Calculated properties

Within DFT-r2SCAN, the near-interface indium dangling bond (backed by two phosphorus atoms and one oxygen atom) in a stack of Al₂O₃ on indium-terminated InP(001) (0.5 Å into the InP from interface 1, the upper cation-terminated (001) face of InP against Al2O3, total charge -1, reaction: In-H + H in a bond of the channel → bare In + H2) (remark: one path at one site in one model; the bonds that change differ from those named; not checked against measurements) is found to have an energy of the initial state relative to the neutral dangling bond alone, H2 in the gas and an electron at the conduction edge of InP of 0.58 eV, an energy of the transition state relative to the neutral dangling bond alone, H2 in the gas and an electron at the conduction edge of InP of 1.39 eV and an energy of the final state relative to the neutral dangling bond alone, H2 in the gas and an electron at the conduction edge of InP of 0.17 eV.